Computed values

Formula, Method, Remark, Result
As2Se3(010)/ScPtSb(110) interface, r²SCAN+rVV10 with HSE06 band edges, -, valence offset (film less substrate) -0.846 eV; conduction offset (film less substrate) 0.341 eV
"Fm-3m YSe(100) on R-3m RbTmO2(10-11), fit 2", r²SCAN+rVV10, this method failed a lab check: work of separation, work of separation 0.457 J/m²